First-principles data

Formula; Symmetry; Method; Result
SnGaPt5; P4/mmm; r2SCAN; "interband ε2 (0.5 eV) 40; interband ε2 (0.75 eV) 23; interband ε2 (1 eV) 39; interband ε2 (1.25 eV) 48; interband ε2 (1.5 eV) 48; interband ε2 (2 eV) 27"
Zr2GeSiSe2; P-4m2; r2SCAN; "elastic constant (C11) 227 GPa; elastic constant (C12) 60.4 GPa; elastic constant (C13) 77.8 GPa; elastic constant (C33) 115 GPa; elastic constant (C44) 82.3 GPa; elastic constant (C66) 109 GPa"
UCr5P3; P21/m; r2SCAN; states at Fermi level with spin-orbit coupling 0.54 per eV per atom
MgCs6Cl8; Fm-3m; r²SCAN+rVV10; distance to the next valence band 0.00 eV